Calculated properties

AlSb, silicon dopant on an aluminum site, 1×10²⁰ cm⁻³ defects in the -1 charge state, Si displaced on relaxation into an interstitial–vacancy-like pair, without phonon–carrier scattering by r2SCAN + T-matrix and Boltzmann transport (remark: this method missed its lab check on dopants that give free carriers; the defect's scattering is probably a little low) → lattice thermal conductivity at 300 K with defect scattering from force-constant changes only 15.0 W/(m·K)
4H-SiC, aluminum dopant on a carbon site, 4H, Al displaced from the h C lattice site like an interstitial adjacent to a vacancy, +3 charge state, 2 unpaired electrons, no free-carrier scattering, defect density 1×10²⁰ /cm³ by PBEsol (partly with r2SCAN force constants) + T-matrix and Boltzmann transport (remark: the same calculation in r2SCAN missed its lab check on dopants that give free carriers; the defect's scattering is probably a little low; leaves out scattering by the defect's spin or reorientation; from a small supercell, whose images affect the defect strongly) → in-plane (⊥ c) lattice thermal conductivity at 300 K 128 W/(m·K), c-axis lattice thermal conductivity κ$_{L}$ at 300 K 105 W/(m·K)
InN, oxygen interstitial, spin-1/2 defect with q = +1, phonon-electron scattering omitted, mean over crystal directions by HSE06 (partly with r2SCAN force constants) + T-matrix and Boltzmann transport (remark: the same calculation in r2SCAN missed its lab check on dopants that give free carriers; the defect's scattering is probably a little low; leaves out scattering by the defect's spin or reorientation; from a small supercell, whose images affect the defect strongly; rough, as an atom is too loosely held to be harmonic) → lattice thermal conductivity at 300 K for a defect concentration of 1 × 10¹⁷ cm⁻³ 132 W/(m·K), κ$_{ph}$ (T = 300 K, n$_{def}$ = 1 × 10¹⁸ cm⁻³) 130 W/(m·K), phonon thermal conductivity at 300 K and a defect density of 1 × 10¹⁹ cm⁻³ 115 W/(m·K), k$_{ph}$ (300 K, defect conc. 1e20 cm⁻³) 65.6 W/(m·K), 300 K lattice thermal conductivity at a defect density of 1E21 cm-3 24.8 W/(m·K)
bromellite (BeO), arsenic dopant on an oxygen site, charge q = 0, spin moment 1 μ$_{B}$, orientationally averaged by HSE06 (partly with r2SCAN force constants) + T-matrix and Boltzmann transport (remark: the same calculation in r2SCAN missed its lab check; leaves out scattering by the defect's spin or reorientation; from a small supercell, whose images affect the defect strongly) → lattice thermal conductivity at 300 K for a defect concentration of 1 × 10¹⁷ cm⁻³ 381 W/(m·K), κ$_{ph}$ (T = 300 K, n$_{def}$ = 1 × 10¹⁸ cm⁻³) 371 W/(m·K), phonon thermal conductivity at 300 K and a defect density of 1 × 10¹⁹ cm⁻³ 299 W/(m·K), k$_{ph}$ (300 K, defect conc. 1e20 cm⁻³) 127 W/(m·K), 300 K lattice thermal conductivity at a defect density of 1E21 cm-3 32.4 W/(m·K)
monoclinic Ga$_{2}$O$_{3}$, chromium dopant on a gallium site, octahedrally coordinated Ga site, +1 charge state, spin with 2 unpaired electrons, without carrier scattering, 1e20 cm⁻³ defects, averaged over crystal directions by r2SCAN + T-matrix and Boltzmann transport (remark: this method missed its lab check on dopants that give free carriers; leaves out scattering by the defect's spin or reorientation; the change in the bonds probably reaches beyond the atoms calculated) → κ$_{lat}$ at 300 K with the defects modeled as pure mass disorder 18.6 W/(m·K)
GaN, cobalt dopant on a gallium site, defects of charge +2 at 1×10²⁰ cm⁻³, no scattering by free electrons or holes, mean over crystal directions by PBEsol (partly with r2SCAN force constants) + T-matrix and Boltzmann transport (remark: the same calculation in r2SCAN missed its lab check on dopants that give free carriers; the defect's scattering is probably a little low; the change in the bonds probably reaches beyond the atoms calculated; from a small supercell, whose images affect the defect strongly) → lattice thermal conductivity at 300 K with defect scattering from force-constant changes only 153 W/(m·K)
wurtzite AlN (P63mc), As on Al's site, charge -1, 1 unpaired electron, no free-carrier scattering, averaged over directions by PBEsol (partly with r2SCAN force constants) + T-matrix and Boltzmann transport (remark: the same calculation in r2SCAN missed its lab check on dopants that give free carriers; the defect's scattering is probably a little low; leaves out scattering by the defect's spin or reorientation; from a small supercell, whose images affect the defect strongly) → lattice thermal conductivity at 300 K for a defect concentration of 1 × 10¹⁷ cm⁻³ 311 W/(m·K), κ$_{ph}$ (T = 300 K, n$_{def}$ = 1 × 10¹⁸ cm⁻³) 294 W/(m·K), phonon thermal conductivity at 300 K and a defect density of 1 × 10¹⁹ cm⁻³ 218 W/(m·K), k$_{ph}$ (300 K, defect conc. 1e20 cm⁻³) 93.7 W/(m·K)
ZnInGaO$_{4}$ (R3m, no. 160), strontium dopant on a gallium site, modeled as ordered, q = -1 defects at 1E20/cm³, no phonon scattering by electrons or holes by r2SCAN + T-matrix and Boltzmann transport (remark: this method missed its lab check on dopants that give free carriers; the defect's scattering is probably a little low; the real, disordered material conducts heat much less well) → in-plane (⊥ c) lattice thermal conductivity at 300 K 20.2 W/(m·K), c-axis lattice thermal conductivity κ$_{L}$ at 300 K 14.1 W/(m·K)
InP, boron dopant on a phosphorus site, charge q = 0, 2S = 2, n$_{def}$ = 1×10²⁰ cm⁻³ by r2SCAN + T-matrix and Boltzmann transport (remark: this method missed its lab check; leaves out scattering by the defect's spin or reorientation; rough, as its electronic state depends on the k-points; sensitive to a small gap between the defect's levels) → κ$_{lat}$ at 300 K with the defects modeled as pure mass disorder 60.2 W/(m·K), lattice thermal conductivity at 300 K with defect scattering from force-constant changes only 16.9 W/(m·K)
ZnSe, phosphorus dopant on a selenium site, q = -1, n$_{def}$ = 1 × 10²⁰ cm⁻³, no scattering by free carriers by PBEsol (partly with r2SCAN force constants) + T-matrix and Boltzmann transport (remark: the same calculation in r2SCAN missed its lab check on dopants that give free carriers; the defect's scattering is probably a little low) → LTC at 300 K with a 20 nm boundary MFP 3.55 W/(m·K), LTC at 300 K with a 100 nm boundary MFP 7.01 W/(m·K), LTC at 300 K with a 1000 nm boundary MFP 12.3 W/(m·K)
Si, substitutional rhodium atom, neutral charge state with 1 unpaired electron by PBEsol (partly with r2SCAN force constants) + T-matrix and Boltzmann transport (remark: the same calculation in r2SCAN missed its lab check; leaves out scattering by the defect's spin or reorientation; rough, as it's largely extrapolated to long waves; rough, as its electronic state depends on the k-points) → 300 K lattice thermal conductivity at a defect density of 1E21 cm-3 13.5 W/(m·K)
diamond (C), substitutional chromium atom, q = +1, S = 1/2, no scattering by free electrons or holes by r2SCAN + T-matrix and Boltzmann transport (remark: this method missed its lab check on dopants that give free carriers; leaves out scattering by the defect's spin or reorientation; rough, as its electronic state depends on the k-points; sensitive to a small gap between the defect's levels) → lattice thermal conductivity at 300 K for a defect concentration of 1 × 10¹⁷ cm⁻³ 2310 W/(m·K), κ$_{ph}$ (T = 300 K, n$_{def}$ = 1 × 10¹⁸ cm⁻³) 2110 W/(m·K), phonon thermal conductivity at 300 K and a defect density of 1 × 10¹⁹ cm⁻³ 1370 W/(m·K), k$_{ph}$ (300 K, defect conc. 1e20 cm⁻³) 469 W/(m·K)
ZnTe, boron dopant on a zinc site, q = +1, n$_{def}$ = 1 × 10²⁰ cm⁻³, no scattering by free carriers by HSE06 (partly with r2SCAN force constants) + T-matrix and Boltzmann transport (remark: the same calculation in r2SCAN missed its lab check on dopants that give free carriers) → κ$_{lat}$ at 300 K with the defects modeled as pure mass disorder 16.4 W/(m·K)
tetragonal GeO$_{2}$, tungsten dopant on a germanium site, q = +2, without phonon-carrier scattering, orientational average by PBEsol (partly with r2SCAN force constants) + T-matrix and Boltzmann transport (remark: the same calculation in r2SCAN missed its lab check on dopants that give free carriers; the defect's scattering is probably a little low; rough, as a distortion around the defect is nearly unstable) → lattice thermal conductivity at 300 K for a defect concentration of 1 × 10¹⁷ cm⁻³ 44.9 W/(m·K), κ$_{ph}$ (T = 300 K, n$_{def}$ = 1 × 10¹⁸ cm⁻³) 44.7 W/(m·K), phonon thermal conductivity at 300 K and a defect density of 1 × 10¹⁹ cm⁻³ 42.6 W/(m·K), k$_{ph}$ (300 K, defect conc. 1e20 cm⁻³) 31.3 W/(m·K), 300 K lattice thermal conductivity at a defect density of 1E21 cm-3 13.3 W/(m·K)
bixbyite In2O3 (Ia-3), B on In's site, C2-symmetric In site, charge +3, 1 unpaired electron, B relaxed off the site, no free-carrier scattering, 1e20 defects/cm³ by r2SCAN + T-matrix and Boltzmann transport (remark: this method missed its lab check on dopants that give free carriers; the defect's scattering is probably a little low; leaves out scattering by the defect's spin or reorientation) → lattice thermal conductivity at 300 K with defect scattering from force-constant changes only 9.40 W/(m·K)
BN (F-43m), interstitial C, charge -1, 1 unpaired electron, no free-carrier scattering by HSE06 (partly with r2SCAN force constants) + T-matrix and Boltzmann transport (remark: the same calculation in r2SCAN missed its lab check on dopants that give free carriers; the defect's scattering is probably a little low; leaves out scattering by the defect's spin or reorientation; from a small supercell, whose images affect the defect strongly) → lattice thermal conductivity at 300 K for a defect concentration of 1 × 10¹⁷ cm⁻³ 903 W/(m·K), κ$_{ph}$ (T = 300 K, n$_{def}$ = 1 × 10¹⁸ cm⁻³) 883 W/(m·K), phonon thermal conductivity at 300 K and a defect density of 1 × 10¹⁹ cm⁻³ 749 W/(m·K), k$_{ph}$ (300 K, defect conc. 1e20 cm⁻³) 419 W/(m·K), 300 K lattice thermal conductivity at a defect density of 1E21 cm-3 167 W/(m·K)